{"formula": "ReWSSe₃", "sg": "P3m1, no. 156", "xc": "r²SCAN+rVV10", "magnetic moment per atom [μ_B/atom]": 0.2}
{"formula": "ordered Ga₀.₇₅Al₀.₂₅P₀.₂₅As₀.₇₅", "sg": "R3m, no. 160", "xc": "GGA-PBEsol", "me* [mₑ]": 0.07}
{"formula": "Ca4Mn3O10", "sg": "I4/mmm", "xc": "PBE+U", "mean atomic volume [Å3/atom]": 11}
{"formula": "PtCoAsI", "sg": "P3m1, no. 156", "xc": "GGA-PBE", "remark": "doubtful", "c lattice constant [Å]": 6.570}